| Crystal | System | Functional | Remark | Thermochemical onset at 0 K [eV] |
|---|---|---|---|---|
| gas-phase dissociative electron attachment e⁻ + Al(SiMe3)Cl2 → Al(SiMe3)Cl⁻ + Cl | - | PBE0-D3(BJ)//ωB97X-D3(BJ) | not checked against measurements | 3.48 |
| gas-phase dissociative electron attachment e⁻ + BHMe2 → BHMe + CH3⁻ | - | r2SCAN-D4//ωB97X-D3(BJ) | not checked against measurements | 4.27 |
| gas-phase dissociative ionization e⁻ + Si(iPr)4 → Si(iPr)3 + iPr⁺ + 2 e⁻ | - | PBE0-D3(BJ)//ωB97X-D3(BJ) | not checked against measurements | 10.64 |
| the gas-phase ion-pair formation e⁻ + AsH2(CF3) → AsH2⁺ + CF3⁻ + e⁻ | - | B2GP-PLYP-D3(BJ)//ωB97X-D3(BJ) | not checked against measurements | 10.32 |
| gas-phase ion-pair formation e⁻ + ReO(NMe2) → ReO⁻ + NMe2⁺ + e⁻ | - | B2GP-PLYP-D3(BJ)//ωB97X-D3(BJ) | not checked against measurements; a ground state's spin is unsure; the ion is taken intact, though it has a lower isomer | 11.44 |
| formation of CHF$_2$⁻ and neutral CHF$_2$ by electron attachment to gas-phase CHF$_2$CHF$_2$ | parent molecule: 1,1,2,2-tetrafluoroethane | B2GP-PLYP-D3(BJ)//ωB97X-D3(BJ) | not checked against measurements | 3.27 |
| ion-pair production in the gas phase (e + IrFCl → IrCl⁺ + F⁻ + e) | - | r2SCAN-D4//ωB97X-D3(BJ) | not checked against measurements | 10.64 |
| gas-phase reaction e + Ir(CO)(NH$_3$) → NH$_3$⁺ + Ir(CO) + 2e | - | B2GP-PLYP-D3(BJ)//ωB97X-D3(BJ) | not checked against measurements | 11.88 |
| the gas-phase ion-pair formation e⁻ + Hf(NH2)2(NMe2)2 → Hf(NH2)2(NMe2)⁺ + NMe2⁻ + e⁻ | - | r2SCAN-D4//ωB97X-D3(BJ) | not checked against measurements | 9.02 |
| the gas-phase dissociative ionization e⁻ + ZnCpCl → ZnCp⁺ + Cl + 2 e⁻ | - | r2SCAN-D4//ωB97X-D3(BJ) | not checked against measurements | 12.07 |
| gas-phase dissociative electron attachment e⁻ + P(OMe)3 → P(OMe)2 + OCH3⁻ | - | ωB97M-V//ωB97X-D3(BJ) | not checked against measurements | 2.48 |
| the gas-phase dissociative electron attachment e⁻ + AlOI → AlI⁻ + O | - | B2GP-PLYP-D3(BJ)//ωB97X-D3(BJ) | not checked against measurements | 4.07 |